First-principles data

CoNi3Cu2 (P3m1, No. 156) | PBEsol (remark: without LO-TO splitting) | highest optical phonon frequency at Γ 302 cm^-1
Au6Sn2Bi (C2/c, No. 15) | PBEsol (remark: without LO-TO splitting) | highest optical phonon frequency at Γ 156 cm^-1
Sc2BiTe (R-3m, No. 166) | PET-MAD-S 1.6 (machine-learned potential) (remark: without LO-TO splitting) | highest optical phonon frequency at Γ 190 cm^-1
V2CdBr6 (C2/m) | rVV10 (remark: not the ground state; without LO-TO splitting) | highest optical phonon frequency at Γ 230 cm^-1
Sc2Rh3Ga (P-3m1, No. 164) | PBEsol (remark: without LO-TO splitting) | highest optical phonon frequency at Γ 278 cm^-1
ScZrNi2 (Fm-3m, No. 225) | PBEsol (remark: without LO-TO splitting) | highest optical phonon frequency at Γ 241 cm^-1
Sr2GaSbP (P2_1/m, No. 11) | MACE-MPA-0 (machine-learned potential) (remark: without LO-TO splitting) | highest optical phonon frequency at Γ 323 cm^-1
MnNi2Cu (I4/mmm) | PET-OMat-S (machine-learned potential) (remark: without LO-TO splitting) | highest optical phonon frequency at Γ 268 cm^-1
TaRh (P2/m, No. 10) | PBEsol (remark: without LO-TO splitting) | highest optical phonon frequency at Γ 199 cm^-1
Pt3Cu7 (C2/m, No. 12) | PBEsol (remark: without LO-TO splitting) | highest optical phonon frequency at Γ 242 cm^-1
TaFeB4 (P6/mmm, No. 191) | PET-OMat-S (machine-learned potential) (remark: without LO-TO splitting) | highest optical phonon frequency at Γ 788 cm^-1
In2GeTe6 (C2/c, No. 15) | PBEsol (remark: without LO-TO splitting) | highest optical phonon frequency at Γ 232 cm^-1
Mo5Se9Te (Cm, No. 8) | MACE-MPA-0+D3(BJ) (machine-learned potential) (remark: without LO-TO splitting) | highest optical phonon frequency at Γ 331 cm^-1
Sc5Pd4Al (P4/mmm, No. 123) | PBEsol (remark: without LO-TO splitting) | highest optical phonon frequency at Γ 295 cm^-1
Cu4Zn3Al2 (P-3m1, No. 164) | PBEsol (remark: without LO-TO splitting) | highest optical phonon frequency at Γ 291 cm^-1
Sr2Pd4P3 (I-4m2, No. 119) | PET-OMat-S (machine-learned potential) (remark: without LO-TO splitting) | highest optical phonon frequency at Γ 328 cm^-1